Computed values

- MnLu2BaO5 [Pnma, no. 62], temperature: 300: Boltzmann equation in r²SCAN+U (remark: without scattering by spins) average lattice thermal conductivity at room temperature (r2SCAN+U) 3.65 W/m·K, minimum over directions of the lattice thermal conductivity κl at room temperature from Boltzmann transport using r2SCAN with a Hubbard U correction 3.35 W/m·K, κ_lat anisotropy ratio (max/min) at room temperature from BTE calculations using r2SCAN with a Hubbard U correction 1.27
- Ba2FeWO6 [I4/mmm], temperature: 300: Boltzmann equation in r²SCAN+U (remark: without scattering by spins) average lattice thermal conductivity at room temperature (r2SCAN+U) 4.70 W/m·K, minimum over directions of the lattice thermal conductivity κl at room temperature from Boltzmann transport using r2SCAN with a Hubbard U correction 4.46 W/m·K, κ_lat anisotropy ratio (max/min) at room temperature from BTE calculations using r2SCAN with a Hubbard U correction 1.18